Simulation summary

1. PaLiO3 (R3c, rhombohedral): DFT-PBEsol mean atomic volume 13.0 Å^3/atom
2. Au4AgSr (F-43m, cubic): anisotropic Eliashberg theory in r2SCAN Tc within anisotropic Migdal-Eliashberg theory at the r2SCAN level 0.1 K
3. ZnNaP (Pnma, orthorhombic): hybrid DFT (HSE06) calculated Eg^dir 1.94 eV, ρ 3.71 g cm⁻³, formation energy with respect to competing phases 16 meV per atom
4. Li2NaSb (Fm-3m, cubic): r2SCAN+rVV10 dn_avg/dP -13.71 10⁻³ per GPa, maximum stress-optic coefficient 38.9 per TPa, max. AOFM for longitudinal acoustic waves 40.23 10⁻¹⁵ s³/kg, maximum Brillouin figure of merit n⁷p²/(ρv) 150.1 10⁻⁹ m² s/kg